## fluorinated bixbyite In<sub>2</sub>O<sub>3</sub>(111) surface (10.1 F/nm²), surface In atom (bonded to 4 F and 3 O; 2.1 Å below the surface's top heavy atom)
HSE06 ΔSCF on r2SCAN+rVV10 geometries results
remark: its lab check passed, but had no case like this; one of several forms of this termination; its calibration, in a metal, may not carry over
core-level In 3d5/2 binding energy (from the vacuum level, calibrated to one measured line): 451.68 eV

## InGaZnO<sub>4</sub> (amorphous, 6.9 surface OH per nm²), surface In atom (bonded to 4 O, and to C of the adsorbate; 1.4 Å below the adsorbate-free surface's top heavy atom) beside reacted CO (turned into CHO2 (with OH from the slab, on In and Zn)), 0.86 nm⁻² coverage
PBEsol ΔSCF on r2SCAN+rVV10 geometries results
remark: its lab check passed, but had no case like this; one small patch, and a learned potential made the glass; the surface is metastable, as it has a lower form; its calibration, in a metal, may not carry over; other products may be lower
core-level In 3d5/2 binding energy (from the vacuum level of the adsorbate-free surface, calibrated to one measured line): 449.46 eV

## bare (110) face of InP, surface In atom (bonded to 3 P, and to N of the adsorbate; 0.1 Å below the adsorbate-free surface's top heavy atom; one of 2 alike) beside the adsorbed product of the step Hf(NMe2)4 → Hf(NMe2)3* + NMe2*, 0.68 nm⁻² coverage
r2SCAN ΔSCF on r2SCAN+rVV10 geometries results
remark: its lab check passed, but had no case like this; its calibration, in a metal, may not carry over; the product may have lower forms
core-level In 3d5/2 binding energy (from the vacuum level of the adsorbate-free surface, calibrated to one measured line): 448.94 eV